Compound; Symmetry; Case; Method; Result
Sn2ZrHfPb4O12; No. 38; -; PBEsol; heat of formation -2.00 eV atom⁻¹
HfZrC; Pmn21; (100) surface, 8.3 Å film; PET-OMat-S (machine-learned potential); surface energy per unit area 2.29 J/m^2
hafnium zirconate; No. 4; (001) surface plane, 5.2 Å slab; PBEsol; ionisation energy 4.59 eV
CdPbSeTe; No. 160; (11-20) surface plane, 4.3 Å slab; HSEsol; calculated bandgap energy 2.16 eV